{"formula": "Y3Ru4Si12 (yttrium ruthenium silicide)", "sg": "Cmce", "xc": "r²SCAN", "mean Bader basin volume V_Bader of Y [Å3]": 14.3, "mean Bader basin volume V_Bader of Ru [Å3]": 19.1, "mean Bader basin volume V_Bader of Si [Å3]": 15.4}